Simulation summary

| formula | symmetry | experiment | functional | result |
|---|---|---|---|---|
| brannerite-type ZnV2O6 | C2/m | ZnV2O6 (C2): density = 4350 kg/m³ | r²SCAN | density 4.36 g/cm³; energy above competing phases 1 meV/atom; cohesive energy 5.43 eV/atom |
| monoclinic Ge3Na2P3 | C2/m | - | r²SCAN | net magnetic moment 0.0 μB per atom |
| cubic CaPbSr | F-43m | - | r²SCAN | density 4.63 g/cm³; energy above competing phases 74 meV/atom; cohesive energy 2.92 eV/atom |
| tetragonal Br6K2Ni | P4/mnc | - | DD-r²SCANH with spin-orbit coupling | excess of the least direct gap over the band gap by DD-r2SCANH 0.08 eV |
| orthorhombic Co3Li5O8 | F222 | - | r²SCAN+U | largest atomic moment 0.98 μB |
| EuYO3 | P3m1 | - | r²SCAN | formation energy -3.5 eV per atom |
| Rb2WBr6Cl | I41/amd | - | r²SCAN | net magnetic moment 0.1 μB per atom |
| cubic CsLiMoO4 (caesium lithium molybdate) | F-43m | - | r²SCAN | formation energy -2.3 eV per atom |